First-principles data

When W2Ti2S7Se [#156] ((0001) in-plane biaxial strain of +1.5%) is calculated with r2SCAN+D3(BJ), the volume per atom is 19 Å^3/atom.

When Pt7Ni [#225] ((001) in-plane biaxial strain of +2%) is calculated with GGA-PBEsol (remark: without LO-TO splitting), the highest-frequency Γ mode without LO–TO splitting is 207 cm⁻¹.

When BeZnS2 [#115] (under uniaxial strain of +1.5% in the [001] direction) is calculated with DD-r2SCANH, the calculated minimum direct band gap is 4.754 eV.

We ran DD-PBE0 on YWN3 [#63] and found that its calculated band gap is 2.0 eV.

When CoB [P63/mmc] (on the lattice of IrB) is calculated with MS2, the electron spin polarization in an energy window around E_F is -11.23 %.

When Ti2Ni [#139] is calculated with GGA-PBEsol (remark: without LO-TO splitting), the highest-frequency Γ mode without LO–TO splitting is 327 cm⁻¹.

When Ir3Cu [#47] is calculated with rMS-RPBEl, the DOS near E_F (about ±0.2 eV) is 0.892 states/eV per atom and the average electron speed at the Fermi level is 4.034 10⁵ m/s.

When Hf2PtSe3Te3 [#8] (under uniaxial strain of -3% in the [010] direction, other dimensions fixed) is calculated with r2SCAN+D3(BJ) (remark: without LO-TO splitting), the highest-frequency Γ mode without LO–TO splitting is 224 cm⁻¹.

We ran r²SCAN on CsNaMnTe2 [#119] and found that its total magnetic moment per atom is 1.0 μB per atom.

When LiAg3TiSeS3 [#160] is calculated with DD-RSH-CAM, the calculated band gap is 3.0 eV.

When InGa3P3Sb [#156] (at a pressure of 3 GPa) is calculated with SOGGA (remark: without LO-TO splitting), the highest-frequency Γ mode without LO–TO splitting is 384 cm⁻¹.

When In2GaAs2Sb [P-3m1] (+1.12% shear strain between [0001] and [1-100]) is calculated with HSE, the calculated band gap is 0.0 eV.